Q: What does r2SCAN meta-GGA give for GeCSi₆ (space group Pm, No. 6) (remark: doubtful: it includes the strain energy of another functional's geometry)?
A: The energy of mixing from GeSi3 and CSi3 in the P2/m structure is 12.17 meV/atom.